crystal & system & method & remark & adsorption energy (negative if bound) [eV] \\
\hline
NMe3 adsorbed on α-cristobalite SiO2(101) with 2.4 OSiMe3 and 2.4 OH per nm² & 0.61 intact molecules per nm² & RPBE-D3//r2SCAN+rVV10 & not checked against measurements; distant slab atoms move, so it may depend on the cell's size; one of several forms of this termination & -0.53 \\